First-principles data

| Crystal | Symmetry | System | Theory | Result |
|---|---|---|---|---|
| CsCuSe4 | P212121 | neutral Cu vacancy, 48-atom cell | HSE06 hybrid DFT | calculated widest gap near the Fermi level 0.950 eV; calculated gap between filled and empty levels 0.069 eV; largest spin moment on one atom 0.125 μB |
| Se5 Sn1 | C2/m | Al(Sn) defect, 1-in-6 replacement | HSE06+D3(BJ) | calculated widest gap near the Fermi level 0.822 eV; calculated gap between filled and empty levels 0.000 eV |